DFT results

r2SCAN+rVV10 predicts that TaAg3S4 (P-43m, #215) has a highest ν_NQR(S) of 2.47 MHz.
r2SCAN gives Au6ZrHf (C2/m, #12) an average Bader charge of Hf of 1.95 e, an average Bader charge of Zr of 1.87 e and an average Bader charge of Au of -0.64 e.
r2SCAN gives CaGeO3 (P-1) a NN Ge–O separation of 1.71 angstrom and a NN Ca–O separation of 2.25 angstrom.
r2SCAN gives Pt2La4O (I4/mmm, #139) an average atomic basin volume of lanthanum from Bader analysis of 23.5 Å^3, an average atomic basin volume of platinum from Bader analysis of 37.3 Å^3 and an average atomic basin volume of oxygen from Bader analysis of 12.7 Å^3.
r2SCAN gives Sc2H4S (R-3m) a principal component of the electric field gradient at the scandium site of 1.63 ×10²¹ V/m², a quadrupole asymmetry parameter for scandium of 0.00, a size of the Sc NMR quadrupolar coupling CQ of 8.67 MHz, a highest ν_NQR(Sc) of 1.86 MHz, a principal component of the electric field gradient at the sulfur site of 2.56 ×10²¹ V/m² and a quadrupole asymmetry parameter for sulfur of 0.00.
r2SCAN gives Bi2PtZr6 (P-62m, #189) an E_form of -0.61 eV per atom.
r2SCAN+rVV10 predicts that SiOF2 (Pbcm, #57) has a m*h,∥c of 0.89 mₑ, a hole effective mass along a of 26 mₑ and a hole effective mass along the b axis of 26 mₑ.
r2SCAN gives Zn2Sr3Ba2 (Cmmm, #65) a partial DOS of Ba 5d states at EF per eV and Ba atom of 1.09, a partial DOS of Sr 4d states at EF per eV and Sr atom of 1.00 and a partial DOS of Zn 3d states at EF per eV and Zn atom of 0.007.
r2SCAN+U gives MgFeO(BO3) (Pnma) a bulk modulus B0 of 156 GPa.
r2SCAN+rVV10 predicts that Au4Sr2GeSb3 (P-4m2, #115) has an Au 5d PDOS per atom integrated over occupied states of 9.7, a centroid of the occupied Au 5d PDOS (EF = 0) of -5.14 eV, a Ge 4s PDOS per atom integrated over occupied states of 1.8, a centroid of the occupied Ge 4s PDOS (EF = 0) of -8.00 eV, a Ge 4p PDOS per atom integrated over occupied states of 3.0 and a centroid of the occupied Ge 4p PDOS (EF = 0) of -3.26 eV.
r2SCAN gives V2Nb4Ge3C3 (C2/c, #15) a principal component of the electric field gradient at the vanadium site of 0.98 ×10²¹ V/m², a quadrupole asymmetry parameter for vanadium of 0.13, a size of the V NMR quadrupolar coupling CQ of 1.24 MHz and a highest ν_NQR(V) of 0.264 MHz.
r2SCAN+rVV10 shifted to the HSE06 gap gives Cs2Se2O5 (Cm, #8) a direct optical absorption onset E_onset at 1 μm⁻¹ of 5.12 eV, a calculated absorption onset relative to the band gap of 0.20 eV, a direct optical absorption onset E_onset at 10 μm⁻¹ of 5.19 eV, a direct contribution to the absorption coefficient at 589 nm of 0.00 per μm and an ideal solar conversion efficiency of a 0.5 micron thick PV cell without phonon-assisted absorption of 0.0 %.
r2SCAN predicts that Ga3O7As (R3m, #160) has a cell volume per atom of 11.6 Å^3/atom.
r2SCAN predicts that Ti3CTe (Cmcm, #63) has an average Bader charge of Ti of 1.24 e, an average Bader charge of C of -2.20 e and an average Bader charge of Te of -1.52 e.
r2SCAN+rVV10 gives AlBa6Sb2 (P-62m, #189) a size of the Sb NMR quadrupolar coupling CQ of 44.9 MHz and a highest ν_NQR(Sb) of 13.5 MHz.
HSE06 predicts that C4H10N4Si (P2_1, #4) has a calculated direct gap Eg^dir of 6.83 eV and a calculated E_gap with SO coupling of 6.82 eV.
r2SCAN gives Y2TaRu5B2 (P4/mbm) an E_form of -0.54 eV per atom.
r2SCAN+rVV10 predicts that GeAt2 (R-3m, #166) has an electron DOS mass mde of 0.22 mₑ, an effective conduction band density of states (300 K) of 2.6e+18 per cm³, a gap to the next-higher conduction band of 0.89 eV, an effective mass (holes) of 0.94 mₑ, a density of states effective mass of holes of 2.5 mₑ and an effective density of states at the valence band edge at 300 K of 9.7e+19 per cm³.
r2SCAN gives ZnSr2Ba8 (Immm, #71) a density of electronic states at εF of 0.80 per eV per atom.
r2SCAN gives NaCoCrSe3 (P21/m) a magnetic moment at the Co site of -2.27 Bohr magnetons and a magnetic moment at the Cr site of 2.87 Bohr magnetons.
r2SCAN shifted to the HSE06 gap+SOC gives Cu2BiYO2Se2 (P4mm, #99) a calculated absorption onset relative to the band gap of 0.05 eV, a direct optical absorption onset E_onset at 10 μm⁻¹ of 1.97 eV, a direct contribution to the absorption coefficient at 589 nm of 13 per μm and an ideal solar conversion efficiency of a 0.5 micron thick PV cell without phonon-assisted absorption of 31.2 %.
r2SCAN+U gives Li3MnVP2O8F2 (P-1, #2) a NN P–O separation of 1.52 angstrom, a NN Li–F separation of 1.87 angstrom, a NN V–O separation of 1.96 angstrom and a NN Mn–O separation of 2.09 angstrom.
r2SCAN+rVV10 gives C16H14CdN6S4 (P-1) a NN N–H separation of 1.03 angstrom, a NN C–H separation of 1.08 angstrom, a NN C–N separation of 1.17 angstrom, a first-neighbor distance r(C–C) of 1.38 angstrom, a NN C–S separation of 1.61 angstrom and a NN Cd–N separation of 2.29 angstrom.
r2SCAN predicts that Au2NaCs (Pnma, #62) has a size of the Na NMR quadrupolar coupling CQ of 1.21 MHz and a highest ν_NQR(Na) of 0.631 MHz.
r2SCAN+rVV10 gives UNa2Rb3S6 (C2/m, #12) a magnetic moment per atom of 0.08 μB/atom.
r2SCAN+rVV10 gives Zn3AgBa2Sb4 (P-4m2, #115) an optical absorption per unit volume of a small spherical particle in water between 400 and 700 nm of 12 μm²/μm³ and an optical absorption per unit volume of a small spherical particle in water between 700 and 1350 nm of 7.7 μm²/μm³.
r2SCAN predicts that Sn3CoV12 (Pmmm, #47) has a cell volume per atom of 14.7 Å^3/atom.
r2SCAN+rVV10 predicts that C8H5F3O2 (P2_1/c, #14) has an energy offset between the first and second valence bands of 0.00 eV.
r2SCAN gives La6Mg5Sn (Cmmm) a shear modulus of 20.9 GPa, a modulus of elasticity of 52.8 GPa, a negative ratio of transverse to axial strain of 0.26, a crystallographic density Dx of 4.74 g cm⁻³, an inverse volume compressibility of 37.2 GPa and a universal elastic anisotropy (AU) of 2.8.
HSE06 gives CuS2O8 (C2/m, #12) a calculated direct gap Eg^dir of 0.70 eV.
r2SCAN predicts that La5CoGe2 (Pbam) has an average Bader charge of La of 1.10 e, an average Bader charge of Co of -1.72 e and an average Bader charge of Ge of -1.89 e.
r2SCAN predicts that Ag4Se (I4/m, #87) has an ε2^inter(3 eV) of 12 and an ε2^inter(5 eV) of 5.9.